## Cd6SO5 [R3]
vdW-DF3-opt1 results
remark: doubtful: it includes the strain energy of another functional's geometry
energy of mixing from CdO and CdS in the P63mc structure: 22.67 meV/atom

## Cd6S5O [R3]
DFT-HSE06 results
energy of mixing from CdO and CdS in the P63mc structure: 26.95 meV/atom

## Cd3S2O [Cc]
DFT-HSE06 results
energy of mixing from CdO and CdS in the P63mc structure: 33.71 meV/atom